We ran DFT (PBE) on AlTl₃ (space group P4/mmm) and found that its electronic density of states near the Fermi level (within about 0.2 eV) is 0.447 states/eV per atom.